Computed values

At the r2SCAN meta-GGA level, InF₃ (indium trifluoride) (R-3c, no. 167) shows a static εr of 6.1. According to GGA-PBEsol, YAlO₃ (yttrium monoaluminate) (R32, no. 155) has a static εr of 18.0. When YAlO3 (Pnma) is measured, the static permittivity is 15.7 (at 10 GHz). According to GGA-PBEsol, InGaAl₄P₆ (C222, no. 21) has a static εr of 11.4. According to GGA-PBE, Ba2SeS3 (P1) has a static εr of 11.4. According to GGA-PBEsol, alpha-cristobalite SiO2 (P41212) has a static εr of 4.0. Experimentally, it has a static permittivity of 3.81 (cristobalite, ceramic, microwave frequency). At the GGA-PBEsol level, CsRbBrI (I4/mmm) shows a static εr of 8.6. According to r2SCAN meta-GGA, InAl2P2As (Imm2) has a static εr of 10.8. According to GGA-PBE, HgAs₂O₆ (P-31m, no. 162) (remark: doubtful) has a static εr of 14.6. At the GGA-PBEsol level, Mg3SeO6 (R-3) shows a static εr of 9.1. According to DFT-LDA, ordered Sc₀.₅In₀.₅N (C2/m, no. 12) has a static εr of 44.4. At the DFT-LDA level, In₃Al₂GaN₆ (P31m, no. 157) (remark: doubtful) shows a static εr of 11.1. At the GGA-PBE level, ordered Cs₀.₅Rb₁.₅PtCl₆ (P-4m2, no. 115) shows a static εr of 7.0. According to GGA-PBEsol, Na₆AsPSe₈ (P-4, no. 81) (remark: doubtful) has a static εr of 11.3. According to GGA-PBEsol, ordered Sn₀.₅Si₀.₅O₂ (C222₁, no. 20) has a static εr of 5.5. According to GGA-PBE, LiF (lithium fluoride) has a static εr of 10.3. Experimentally, LiF (Fm-3m) has a static permittivity of 9 (298 K, dc). At the GGA-PBEsol level, ordered Ge₀.₅Si₀.₅O₂ (Pmn2₁, no. 31) shows a static εr of 12.3.